First-principles data

Task: estimate the PBEsol result for ordered Sc<sub>0.8</sub>In<sub>0.2</sub>N in R-3m, rhombohedral.
Answer: formation energy per atom -1.62 eV/atom

Q: What does PET-MAD-S 1.6 (machine-learned potential) give for RbLaAl2Ge2 in Pmm2?
A: The formation energy per atom is -0.36 eV/atom.

Q: What does PBE give for zirconium hafnium sulfide (Zr<sub>2</sub>HfS<sub>6</sub>) in P-3m1, trigonal?
A: The formation energy per atom is -1.25 eV/atom.

Task: estimate the revPBE result for CdBa2Ca2Pd3O8 in P4/mmm (remark: doubtful: it includes the strain energy of another functional's geometry).
Answer: formation energy per atom -1.41 eV/atom

Task: estimate the PBEsol result for Ir2PtCuAl8 in C222.
Answer: formation energy per atom -0.52 eV/atom

Q: What does PET-OMAD-S (machine-learned potential) give for Sn<sub>2</sub>Mo<sub>2</sub>Se<sub>7</sub>Te in Pm, monoclinic (remark: doubtful: it includes the strain energy of another functional's geometry)?
A: The formation energy per atom is -0.37 eV/atom.

Task: estimate the vdW-DF result for Ge5C3 in Amm2 (remark: doubtful: it includes the strain energy of another functional's geometry).
Answer: formation energy per atom 0.92 eV/atom

Task: estimate the LAK result for the Li-Mg-Hf compound LiMg<sub>14</sub>Hf in Amm2, orthorhombic (remark: doubtful: it includes the strain energy of another functional's geometry).
Answer: formation energy per atom 0.06 eV/atom

Task: estimate the PET-OMat-S (machine-learned potential) result for ordered LaSe<sub>0.75</sub>S<sub>0.25</sub> in Pm-3m, cubic.
Answer: formation energy per atom -2.02 eV/atom

Q: What does PBE+U give for rubidium titanium vanadium oxide (RbTiV<sub>2</sub>O<sub>7</sub>) in P2/c, monoclinic?
A: The formation energy per atom is -2.64 eV/atom.

Q: What does PBE give for Hf<sub>2</sub>ZrSiO<sub>8</sub> in Pmm2, orthorhombic?
A: The formation energy per atom is -2.98 eV/atom.

Task: estimate the PBE result for ordered Ta<sub>0.5</sub>Nb<sub>0.5</sub>C in P-3m1, trigonal.
Answer: formation energy per atom -0.66 eV/atom

Task: estimate the MS2 result for tin silicide (SnSi<sub>2</sub>) in P3m1, trigonal (remark: doubtful: it includes the strain energy of another functional's geometry).
Answer: formation energy per atom 0.20 eV/atom

Q: What does AM05 give for gallium vanadium oxide (GaVO<sub>4</sub>) in Cmmm, orthorhombic (remark: doubtful: it includes the strain energy of another functional's geometry)?
A: The formation energy per atom is -2.17 eV/atom.

Q: What does PBEsol give for vanadium iron silicide (V<sub>2</sub>FeSi) in Fm-3m, cubic (remark: not the ground state)?
A: The formation energy per atom is -0.28 eV/atom.

Q: What does PET-OMat-S (machine-learned potential) give for the Ti-Ru-Al compound Ti<sub>5</sub>RuAl<sub>10</sub> in P4mm, tetragonal?
A: The formation energy per atom is -0.43 eV/atom.

Q: What does PET-OMat-S (machine-learned potential) give for the Fe-Co-Pt-Ni compound FeCoPtNi in Pm, monoclinic?
A: The formation energy per atom is -0.07 eV/atom.

Task: estimate the PBEsol result for silver gold selenide (AgAuSe) in P6<sub>3</sub>/mmc, hexagonal.
Answer: formation energy per atom 0.15 eV/atom

Q: What does BLYP give for tin zinc sulfide (Sn<sub>4</sub>ZnS<sub>5</sub>) in I4/mmm, tetragonal?
A: The formation energy per atom is -0.55 eV/atom.

Q: What does PBEsol give for Hf<sub>2</sub>TiCN<sub>2</sub> in P3m1, trigonal (remark: doubtful: it includes the strain energy of another functional's geometry)?
A: The formation energy per atom is -1.79 eV/atom.

Q: What does r2SCAN+rVV10 give for Ge<sub>3</sub>BrI<sub>5</sub> in P3m1, trigonal?
A: The formation energy per atom is -0.61 eV/atom.

Q: What does SevenNet-0 (machine-learned potential) give for sodium lanthanum tin oxide (NaLaSn<sub>2</sub>O<sub>6</sub>) in Amm2, orthorhombic?
A: The formation energy per atom is -2.10 eV/atom.

Q: What does r2SCAN give for yttrium scandium lanthanum oxide (YScLa<sub>2</sub>O<sub>6</sub>) in P-3m1, trigonal?
A: The formation energy per atom is -3.44 eV/atom.

Q: What does SevenNet-0 (machine-learned potential) give for SrCa6Sn in P4/mmm?
A: The formation energy per atom is -0.18 eV/atom.

Task: estimate the PBE result for Cd3PbS4 in Pm-3m (remark: doubtful: it includes the strain energy of another functional's geometry).
Answer: formation energy per atom -0.46 eV/atom

Task: estimate the PBEsol+D3(BJ) result for Cd5Pb3Te8 in Cm (remark: doubtful: it includes the strain energy of another functional's geometry).
Answer: formation energy per atom -0.15 eV/atom

Task: estimate the r2SCAN+rVV10 result for a sheet of ordered WS<sub>1.5</sub>Se<sub>0.5</sub> (remark: doubtful: it includes the strain energy of another functional's geometry).
Answer: formation energy per atom -0.81 eV/atom

Q: What does PBE give for CdPbSSe in R3m, rhombohedral?
A: The formation energy per atom is -0.51 eV/atom.

Task: estimate the PBE+D3 result for InGaSSe in R3m, rhombohedral (remark: doubtful: it includes the strain energy of another functional's geometry).
Answer: formation energy per atom -0.61 eV/atom

Task: estimate the r2SCAN result for In<sub>3</sub>GaP<sub>2</sub>As<sub>2</sub> in Pmm2, orthorhombic.
Answer: formation energy per atom -0.39 eV/atom

Task: estimate the rev-vdW-DF2 result for the W-Co-Pt-Ni compound WCoPtNi in Pmmm, orthorhombic (remark: doubtful: it includes the strain energy of another functional's geometry).
Answer: formation energy per atom -0.05 eV/atom

Q: What does PBE give for manganese arsenide (Mn<sub>2</sub>As) in P-62m, hexagonal?
A: The formation energy per atom is -0.16 eV/atom.